Computed values

## bare (001)-oriented C54 TiSi$_2$ compared to amorphous HfO$_2$ having 6.7 OH sites per square nanometer, initial uptake of MoO2Cl2 with no inhibitor, precursor at 10 Pa
transition-state theory on r2SCAN+rVV10 (no better than guessing on published processes) results
remark: this method missed its lab check on sticking probabilities; first steps on ideal surfaces, not a film's selectivity; one patch of a glass that a learned potential made; the slab has a lower form; this approach missed its lab check on selectivity; uptake on TiSi2(001) may be too high
log10(rate on TiSi$_2$(001) / rate on HfO$_2$) at 250 °C: 0.0
log10(rate on TiSi$_2$(001) / rate on HfO$_2$) at 400 °C: 0.0
log10(rate on TiSi$_2$(001) / rate on HfO$_2$) at 550 °C: 0.0